Benchmark for ZnMn2Te4 (Fd-3m)

### Lattice constant a
| source | value | notes |
|---|---|---|
| PBE | 11.49 Å | calculated |
| expt. | 11 Å | spinel, sample contains ZnTe and unknown impurity, X-ray diffraction |